With PBE, we obtain for CaSrZr2O6 in Pmm2 a density ρ of 4.623 g/cm³, a mean distance to the closest neighbouring atom of 2.135 Å, a cell parameter a of 4.121 Å, a b of 8.245 Å, a lattice parameter c of 4.294 Å and a mean Zr-site bond distance (CN = 6) of 2.106 Å. Experiment gives GeSe2 (amorphous) a density of 4.16 g/cm³ (293 K). With rVV10, we obtain for germanium diselenide in P-3m1, no. 164 a density ρ of 5.421 g/cm³, a mean distance to the closest neighbouring atom of 2.636 Å, a cell parameter a of 3.713 Å, a lattice parameter c of 5.913 Å and a mean Ge-site bond distance (CN = 6) of 2.636 Å.